Computed values

Crystal, Symmetry, Theory, Remark, Result
CoPtGe2, "P2_1, #4", r²SCAN, doubtful: it includes the strain energy of another functional's geometry, E_form -0.07 eV/atom
Pb5Cl2Br8, "P4/n, #85", GGA-PBEsol, -, cell volume per atom 29.4 Å³ per atom
Zn2STe, "P-4m2, #115", GGA-PBE, -, lowest optical phonon frequency at Γ (imaginary shown as negative) 67.50 cm^-1
HfSi2O6, C222, PBE0, -, calculated VBM–CBM gap 7.41 eV